O vacancy with added NH near the interface of amorphous HfO2 on amorphous InGaZn4O7, within non-crystalline InGaZn4O7, 0.6 Å from interface no. 1 by HISS (remark: one site in one model; a metastable level in HSE06; the passivant doesn't stay bonded at the defect; includes a wider rearrangement of the stack; the same calculation in HSE06 missed its lab check) => +4/+3 trap level above the valence band edge of amorphous InGaZn4O7 2.00 eV
O interstitial near the amorphous Al2O3/amorphous InGaZn4O7 interface, amorphous InGaZn4O7 layer, 2.5 Å away from interface 2, bonded to 3 indium atom(s) when the charge is 0 and 3 when it is -2 by HSE06 (remark: one site in one model; a metastable level; the glass itself may hold the carrier; includes a wider rearrangement of the stack; not converged with the cell's size; this method missed its lab check) => -1/-2 trap level above the valence band edge of amorphous InGaZn4O7 1.52 eV, thermodynamic transition level (-1/-2), energy below the conduction band minimum of amorphous InGaZn4O7 0.95 eV, -1/-2 trap level above the valence band edge of amorphous Al2O3 1.69 eV, thermodynamic transition level (-1/-2), energy below the conduction band minimum of amorphous Al2O3 3.75 eV